Nb3 Pd1 (Pm-3n, No. 223); optPBE-vdW; B_0 184 GPa